We ran rev-vdW-DF2//r2SCAN+rVV10 on the reaction O-H* + Si(OH)(OtBu)3 → O-Si(OtBu)3* + H2O (Si(OH)(OtBu)3 = tris(tert-butoxy)(hydroxy)silane) on amorphous SiO2 with 4.1 OH per nm² (1.45 nm² cell) (remark: r2SCAN+rVV10 missed its lab check on barriers; one patch of a glass that a learned potential made; the slab has a lower form) and found that its activation barrier (from the adsorbed state) is 1.59 eV and its transition-state energy (relative to the separated reactants) is 0.15 eV.